Calculated properties

Within DFT (PBEsol), a (100) film of LaAuInGa2 (about 9 Å thick ({100} on the underlying tetragonal axes)) is found to have an electronic density of states near the Fermi level (within about 0.2 eV) of 0.639 states/eV per atom.
Within DFT (PBEsol), a neutral native aluminum interstitial (Al(i)) in Al2 Hf1 Sc9 (space group P4/mmm, no. 123) (cell size N_atoms = 24) is found to have an electronic density of states near the Fermi level (within about 0.4 eV) of 1.208 states/eV per atom.
Within r²SCAN+rVV10, Os substituting for Fe in ScCoFeSi2 (space group I-4m2) (1 in 5) is found to have an energy of substitution of -0.37 eV.
A neutral V vacancy in TaNb2VN4 (space group P-6m2) (32-atom cell, from the pure elements) was studied in r²SCAN+rVV10, where its defect formation enthalpy ΔH_f equals 4.36 eV.
H1 I1 O1 Pb1(010) surface (space group Pnma, no. 62) (10.4 Å thin film) was studied in DFT (r2SCAN), where its E_vac − E_VBM equals 5.61 eV.
In experiments on Mo2C (β, P63/mmc), the density is 9.2 g/cm³ (theoretical density). Mo2C (space group I4/mcm) was studied in DFT (r2SCAN), where its lattice constant a equals 5.248 Å, its c equals 5.105 Å, its mass per unit volume equals 9.634 g cm⁻³, its mean nearest-neighbour distance equals 2.315 Å and its average nearest-neighbor distance around C (CN = 10) equals 2.363 Å.
Within HISS, Ag5Al3 (space group R3m) is found to have an electronic density of states near the Fermi level (within about 0.2 eV) of 0.279 states/eV per atom.
Pb7 S2 Se2 Sn1 Te4 (space group I4mm, no. 107) was studied in hybrid DFT (HSE06), where its theoretical band gap equals 0.25 eV.
Cu3 Ni1 Sc4(110) surface (space group P4/mmm, no. 123) (6.7 Å thin film) was studied in DFT (r2SCAN), where its surface energy σ equals 1.44 J m-2.
The (110) surface of KNa2P (space group Fm-3m) (7.6 Å film) was studied in DFT (r2SCAN), where its CBM depth below vacuum equals 2.65 eV.
As measured, PbTe (Fm-3m) has a = 6.454 Å (300 K). Within DFT (PBEsol), altaite (lead telluride) is found to have a lattice constant a of 6.445 Å.
Within DFT (r2SCAN), N2 O1 Ta1 Y1 (space group Ima2, no. 46) is found to have an average volume per atom of 12.4 A^3/atom.